Simulation summary

PET-OMat-S (machine-learned potential) run on cubic ZrNiCu4 (space group F-43m, #216) finished: bulk modulus = 140 GPa
DFT-PBEsol run on monoclinic Ti2VC2N (space group C2/m, #12) (remark: doubtful: it relaxed to a cell whose proportions differ from the given one's by over 8%) finished: volume = 9.3 Å³/atom
BEEF-vdW run on tetragonal NbZn2Ga (space group P4/mmm, #123), -2.25% uniaxial strain along [100] finished: density of states within about 0.2 eV of the Fermi level = 0.228 states/eV per atom, mean Fermi velocity = 7.005 10⁵ m/s, energy relative to the unstrained cell = 4.631 meV/atom, uniaxial stress, positive in tension = -3.893 GPa
DFT-r2SCAN run on orthorhombic Li2CdSiSe2Te2 (space group Fmm2, #42) finished: theoretical smallest direct gap = 1.340 eV
DFT-r2SCAN run on B19 MoRh, +1.2% uniaxial strain along [010] finished: density of states within about 0.2 eV of the Fermi level = 0.777 states/eV per atom, mean Fermi velocity = 5.163 10⁵ m/s, energy relative to the unstrained cell = 2.952 meV/atom, uniaxial stress, positive in tension = 5.319 GPa
DFT-HSE06 run on Rb2HgSiSe4 (space group I-42m) finished: theoretical band gap = 2.78 eV
DFT-HSE06 run on Al3N2As (space group P3m1) finished: volume = 13.7 Å³/atom
OFR2 run on orthorhombic Cs2Ag2TiTe4 (space group C222, #21) finished: mean electron effective mass = 0.77 m_e